1. tetragonal SnSiGe$_2$ [I$\bar{4}$2d, #122], -1% (001) biaxial strain: PET-MAD-S 1.6 (machine-learned potential) lowest optical phonon at the zone centre (negative if imaginary) 71.31 cm⁻¹
2. Ti3Nb2C2N3 [Imm2], -1.5% biaxial strain in the (001) plane: PBEsol density of states within about 0.2 eV of the Fermi level 0.384 states/eV per atom, energy relative to the unstrained cell 8.826 meV/atom, mean in-plane stress, positive in tension -9.398 GPa
3. orthorhombic RuCoNi$_2$Si$_8$ [Cmmm, #65], +1.5% (001) biaxial strain: PBE volume 13.8 Å³ per atom
4. monoclinic TiRuWN$_3$ [Pm, #6]: WC density of states within about 0.4 eV of the Fermi level 0.435 states/eV per atom